[transition-state theory on HSE06-D3(BJ)//r²SCAN+rVV10] amorphous HfO2 with 6.7 F per nm², reaction MoCl5 → MoCl4* + Cl* at a full inhibitor layer of butanethiol (bound by BuSH + F* → C4H9S* + HF; 4.2 per nm²), less one molecule per cell,, 1.19 nm² cell, gas at 10 Pa (remark: not checked against measurements; in the adsorbed product the ligand only bridges to the surface; one patch of a glass that a learned potential made; the product can fall back, so it assumes a further step that takes 1 s; the slab has a lower form; with estimated vibrations): log10 of the net rate per site in s⁻¹, ignoring competing reactions (250 °C) = -9.6, log10 of the net rate per site in s⁻¹, ignoring competing reactions (400 °C) = -10.4, log10 of the net rate per site in s⁻¹, ignoring competing reactions (550 °C) = -10.9
[transition-state theory on r²SCAN+rVV10] bare W(110) surface, reaction Hf(MeCp)2Me2 → C14H19Hf* + H* (by C-H scission; Hf(MeCp)2Me2 = dimethylbis(methylcyclopentadienyl)hafnium) at a full inhibitor layer of acetic acid (bound by AcOH → C2H3O2* + ½ H2; 7.4 per nm²), less one molecule per cell,, 1.48 nm² surface unit cell, gas-phase pressure of 10 Pa (remark: not checked against measurements; a product has no bond to the surface, and might desorb; assumes that the H is carried off; its electronic state is in doubt; with estimated vibrations): log10 of the net rate per site in s⁻¹, ignoring competing reactions (150 °C) = -25.4, log10 of the net rate per site in s⁻¹, ignoring competing reactions (250 °C) = -21.2, log10 of the net rate per site in s⁻¹, ignoring competing reactions (350 °C) = -18.3
[transition-state theory on r²SCAN+rVV10] bare TiN(100), reaction Mo(MeCp)(CO)2(NO) → Mo(MeCp)(CO)2(NO)* (between the inhibitors; Mo(MeCp)(CO)2(NO) = dicarbonyl(methylcyclopentadienyl)(nitrosyl)molybdenum) at a full inhibitor layer of bis(dimethylamino)dimethylsilane (bound by SiMe2(NMe2)2 → SiC4H12N* + C2H6N*; 1.1 per nm²), 1.78 nm² cell, gas at 10 Pa (remark: not checked against measurements; from a constrained structure, not a true saddle; its electronic state is in doubt; the top may be a constrained point on the way into the layer; the top may be too high; with estimated vibrations): log10 of the net rate per site in s⁻¹, ignoring competing reactions (250 °C) = 1.4, log10 of the net rate per site in s⁻¹, ignoring competing reactions (350 °C) = 0.7
[transition-state theory on r²SCAN+rVV10] amorphous SiO₂ surface with an OH density of 4.1 nm⁻², reaction [C4H10O3P]* + Mo(PhEt)2 → [C4H10O3P]Mo(PhEt)* + PhEt (Mo(PhEt)2 = bis(ethylbenzene)molybdenum) at a full inhibitor layer of butylphosphonic acid (bound by BuPO3H2 + OH* → PC4H10O3* + H2O; 3.4 per nm²), less one molecule per cell,, 1.45 nm² surface unit cell, gas-phase pressure of 10 Pa (remark: not checked against measurements; no saddle was found; one patch of a glass that a learned potential made; the products lie above the transition state; the slab has a lower form; with estimated vibrations): log10 of the net rate per site in s⁻¹, ignoring competing reactions (150 °C) = -25.9, log10 of the net rate per site in s⁻¹, ignoring competing reactions (350 °C) = -16.3
[transition-state theory on r²SCAN+rVV10] Ru(0001), with a quarter layer of O in hcp hollows (2×2), reaction HfCl4 → HfCl3* + Cl* at a full inhibitor layer of aniline (bound by aniline → C6H6N* + ½ H2; 4.0 per nm²), less one molecule per cell,, 1.76 nm² cell, gas at 10 Pa (remark: not checked against measurements; from a constrained structure, not a true saddle; with estimated vibrations): log10 of the net rate per site in s⁻¹, ignoring competing reactions (150 °C) = 4.1, log10 of the net rate per site in s⁻¹, ignoring competing reactions (250 °C) = 4.0, log10 of the net rate per site in s⁻¹, ignoring competing reactions (350 °C) = 3.8
[transition-state theory on optB88-vdW//r²SCAN+rVV10] bare Cu(111) surface, reaction [C6H4N3]* + Ru(tmm)(CO)3 → [C6H4N3]Ru(tmm)(CO)2* + CO (Ru(tmm)(CO)3 = tricarbonyl(trimethylenemethane)ruthenium) at a full inhibitor layer of benzotriazole (bound by benzotriazole → C6H4N3* + ½ H2; 4.7 per nm²), 1.48 nm² surface unit cell, gas-phase pressure of 10 Pa (remark: not checked against measurements; from a constrained structure, not a true saddle; the final products' energy is unknown; with estimated vibrations): log10 of the net rate per site in s⁻¹, ignoring competing reactions (150 °C) = -43.4, log10 of the net rate per site in s⁻¹, ignoring competing reactions (250 °C) = -35.3, log10 of the net rate per site in s⁻¹, ignoring competing reactions (350 °C) = -29.8